First-principles data

(0001) Ni3Ti-type Pd3Zr surface, 11.5 Å thick layer
functional: r²SCAN
work function: 4.66 eV

(101) MoNb4 surface [I4/m], 8.8 Å thick layer
functional: PBEsol
work function: 3.69 eV

(100) Sc2Zn surface [I4/mmm], 8.1 Å thick layer
functional: HSE06
work function: 3.32 eV

Fe7Ni2, (0001) film, about 7 Å thick ({111} on the underlying cubic axes)
functional: HSE06
remark: doubtful
work function: 3.88 eV

(110) Ge3LaPt surface [P2/m], 12.0 Å thick layer
functional: rev-vdW-DF2
work function: 3.78 eV

ScZr2Co [Pnma], (001) surface, 8.5 Å film
functional: PBEsol
work function: 3.90 eV

(010) AgIn5 surface [Cmmm], 19.6 Å thick layer
functional: PBEsol
work function: 4.14 eV

Bi2InSbTe6, thin film exposing the (010) face, with a thickness of about 10 Å, orientation given in the ordered crystal's own axes
functional: LDA
work function: 4.45 eV

(11-20) InLaSr surface [P63/mmc], 11.2 Å thick layer
functional: mBEEF
work function: 3.20 eV

(101) PdTiZr surface [P4/mmm], 12.2 Å thick layer
functional: LDA
work function: 3.50 eV

Ba2LaRh [P4/nmm], (100) surface, 10.2 Å film
functional: PBEsol
work function: 2.49 eV

Cu4Al, (110) film, about 12 Å thick ({210} on the underlying cubic axes), with Pt for the outermost Cu
functional: HISS
work function: 4.79 eV

(0001) Ag3Pd surface [P63/mmc], 11.6 Å thick layer
functional: HISS
remark: doubtful
work function: 4.46 eV

(100) Se4SnY5 surface [I4/m], 9.2 Å thick layer
functional: HSE06
work function: 2.84 eV

(10-11) AlB2-type yttrium diboride surface, 15.9 Å thick layer
functional: SG4
work function: 3.10 eV

(010) Au3Ge2 surface [P-1], 10.5 Å thick layer
functional: LDA
work function: 4.80 eV

(11-20) B3Ir surface [P63/mmc], 4.4 Å thick layer
functional: TM
work function: 5.24 eV

GeSbTe3, 2D sheet
functional: r²SCAN+SOC
work function: 4.98 eV

(10-11) Al2Mn2V3 surface [R-3m], 7.0 Å thick layer
functional: r²SCAN
remark: doubtful
work function: 4.25 eV

(10-10) GeNbTi surface [P-62m], 5.9 Å thick layer
functional: r²SCAN
work function: 3.98 eV

hafnium disilicide (HfSi2), thin film exposing the (0001) face, roughly 11 Å in thickness, outermost Hf sites occupied by Nb
functional: HSEsol
work function: 4.05 eV

(110) AgInIrMg surface [F-43m], 4.6 Å thick layer
functional: r²SCAN+SOC
work function: 3.96 eV

NiAgCu4Al2 [R3m], (11-20) surface, 4.1 Å film
functional: r²SCAN+rVV10
work function: 4.54 eV

(001) CaP2Pd4 surface [P42/mnm], 9.2 Å thick layer
functional: rev-vdW-DF2
work function: 4.41 eV